First-principles data

When a neutral Si vacancy (next to 8 Si, 2 Ti, 1 V and 1 Zr) in ZrTi2VSi8 (space group Amm2) (36-atom cell) is calculated with HISS, the density of states within about 0.4 eV of the Fermi level is 0.223 states/eV per atom.

We ran vdW-DF2 on Co2Cu2Al (space group R-3m) (remark: doubtful: a missing or small moment may come from starting with too little spin, or none) and found that its density of states within about 0.4 eV of the Fermi level is 0.927 states/eV per atom.

When ordered In$_{0.6}$Ga$_{0.4}$Sb(100) (space group I$\bar{4}$m2) (slab thickness = 9.0 Å) is calculated with GGA-PBEsol, the surface energy is 0.47 J/m².

We ran rVV10 on a two-dimensional crystal of GeNi$_{5}$S$_{2}$ (space group I4/mmm) (2 ML) and found that its density of states within about 0.2 eV of the Fermi level is 0.680 states/eV per atom.

When a N$_{O}$ center (5-fold site) in FeO$_{3}$Rb$_{3}$ (space group C2/m) (on 1 of 12 sublattice sites) is calculated with AM05, the net spin moment of the cell is 1 μB and the largest spin moment on one atom is 3.608 μB.

When a neutral Pb$_{Te}$ center in ordered PbSe$_{0.5}$Te$_{0.5}$ (space group Pmmn) (cell size N$_{atoms}$ = 32) is calculated with MGGAC (remark: doubtful: the moment doesn't fit the electron count, so bands are partly filled on this k-mesh), the net spin moment of the cell is 0.733 μB and the largest spin moment on one atom is 0.178 μB.

We ran LDA on Al$_{4}$GaPt(110) (space group I4$_{1}$/amd) (slab thickness = 8.4 Å) and found that its work function is 4.49 eV.

We ran GGA-PBEsol on ordered Ga$_{0.25}$Al$_{0.75}$As$_{0.5}$Sb$_{0.5}$ (space group Pm) and found that its transverse speed of sound in a polycrystal is 2.798 km/s and its elastic Debye temperature is 313.5 K.